Computed values

Ru2NiY4 [R-3m, rhombohedral] | r2SCAN | compression modulus 88 GPa
CoInAl4 [Pmma] | r2SCAN | compression modulus 97 GPa
IrRu4Y2B4 [Fmmm, orthorhombic] | r2SCAN | compression modulus 204 GPa
Pd5Au [Cmmm] | r2SCAN | compression modulus 177 GPa
beta′-ZnAg | r2SCAN | compression modulus 109 GPa
C4H10N4Na2O7 [P-1] | r2SCAN+rVV10 | compression modulus 23 GPa
RhNbSb [F-43m, cubic] | r2SCAN | compression modulus 164 GPa
Sn4Zr8CN3 [P-3m1, trigonal] | r2SCAN | compression modulus 146 GPa
In5PtSc [P4/mmm, tetragonal] | r2SCAN | compression modulus 79 GPa
Hg3Cs2I8 [Cm, monoclinic] | r2SCAN+rVV10 | compression modulus 10 GPa
WO5P [C2/c, monoclinic] | r2SCAN+U | compression modulus 80 GPa
In3Mg3Ba [Pmmn, orthorhombic] | r2SCAN | compression modulus 39 GPa
chromium ditelluride (CrTe2) [P6_3mc, hexagonal] | r2SCAN+rVV10 | compression modulus 37 GPa
calcium amidoborane (CaB2N2H10) [C2, monoclinic] | r2SCAN+rVV10 | compression modulus 22 GPa
ZnRh2 [Cm, monoclinic] | r2SCAN | compression modulus 216 GPa
Al4AuPt3Y2 [P-4m2, tetragonal] | r2SCAN | compression modulus 131 GPa